BEEF-vdW predicts that tetragonal CdNiSn2N4 (cadmium nickel tin nitride) (I-4, No. 82) (superlattice with 1/1 periodicity) has a net spin moment of 0.25 μ_B/atom.

r2SCAN gives tetragonal Cd-Co-Cu compound Cd4CoCu3 (P4/mmm, No. 123) a net spin moment of 0.21 μ_B/atom.

LDA predicts that TaCo4Cu (F-43m) has a net spin moment of 0.44 μ_B/atom.